Q: What does rVV10 give for ordered Sn1.25Ge0.75Te (Cm)?
A: The mean bond length at the Sn site for 4-fold coordination is 2.822 Å and the mean bond length at the Ge site for 4-fold coordination is 2.739 Å.

Task: estimate the r²SCAN result for MgSn2O3 (C2/m).
Answer: mean bond length at the Sn site for 4-fold coordination 2.197 Å

Task: estimate the GGA-PBEsol result for Zn4SnPbGe2As8 (C2).
Answer: mean bond length at the Sn site for 4-fold coordination 2.619 Å and mean bond length at the Pb site for 4-fold coordination 2.684 Å

Q: What does r²SCAN give for ordered BaSn0.75Ge0.25O3 (P1)?
A: The mean bond length at the Sn site for 4-fold coordination is 2.017 Å.

Task: estimate the r²SCAN result for Cu4ZrSnS6 (Cm).
Answer: mean bond length at the Sn site for 4-fold coordination 2.440 Å and mean bond length at the Zr site for 4-fold coordination 2.444 Å

Q: What does r²SCAN give for Sn4Si9C (Cm)?
A: The mean bond length at the Sn site for 4-fold coordination is 2.641 Å.

Q: What does GGA-PBEsol give for Li2PbSnS2Se2 (P2)?
A: The mean bond length at the Sn site for 4-fold coordination is 2.467 Å.

Task: estimate the r²SCAN result for BaAgAlGaSn (C2).
Answer: mean bond length at the Sn site for 4-fold coordination 2.860 Å

Task: estimate the r²SCAN+D3(BJ) result for Al2Sn2Si2O11 (P-1).
Answer: mean bond length at the Sn site for 4-fold coordination 1.935 Å

Task: estimate the r²SCAN result for Be2Cd2SnPb3As8 (C2).
Answer: mean bond length at the Sn site for 4-fold coordination 2.627 Å and mean bond length at the Pb site for 4-fold coordination 2.733 Å

Task: estimate the HSE06 result for ordered MgSn0.75Ge0.25N2 (P1).
Answer: mean bond length at the Sn site for 4-fold coordination 2.055 Å

Q: What does r²SCAN give for ordered Cu2Sn0.5Ge0.5Te3 (Cm)?
A: The mean bond length at the Sn site for 4-fold coordination is 2.813 Å and the mean bond length at the Ge site for 4-fold coordination is 2.677 Å.

Q: What does HSE06 give for SnSi2O6 (C222)?
A: The mean bond length at the Sn site for 4-fold coordination is 1.914 Å.

Task: estimate the HSE06 result for Sn2Ge2RuP4 (P1).
Answer: mean bond length at the Sn site for 4-fold coordination 2.523 Å

Q: What does r²SCAN give for ordered Si4Sn0.5Ge2.5C (Fmm2)?
A: The mean bond length at the Sn site for 4-fold coordination is 2.486 Å.

Task: estimate the GGA-PBEsol result for SnSi6Ge5 (P1).
Answer: mean bond length at the Sn site for 4-fold coordination 2.616 Å

Q: What does r²SCAN give for ordered Sn0.75Si0.75Ge0.5C (Cm)?
A: The mean bond length at the Sn site for 4-fold coordination is 2.348 Å.